Calculated properties

Zr-site Na in amorphous Ru50Zr50, mean over sites by RPBE on r²SCAN geometries (remark: not checked against measurements; a learned potential made the glass; only 1 site gave a value; sites were chosen for an easy hop of the host's atom) -> binding energy to a neighbouring Zr vacancy (positive if they attract) 0.32 eV
Zr-site Na in amorphous Zr41Si11N48, mean over sites by RPBE on r²SCAN geometries (remark: not checked against measurements; a learned potential made the glass; some hops don't start from their lowest state; some hops differ from the host atom's; sites were chosen for an easy hop of the host's atom) -> binding energy to a neighbouring Zr vacancy (positive if they attract) -0.74 eV
Na on Zr's site in amorphous Ni50Zr50, mean over sites by PBEsol on r²SCAN geometries (remark: not checked against measurements; a learned potential made the glass; only 1 site gave a value; sites were chosen for an easy hop of the host's atom) -> binding energy to a neighbouring Zr vacancy (positive if they attract) 0.17 eV, barrier to hop into a neighbouring Zr vacancy 0.11 eV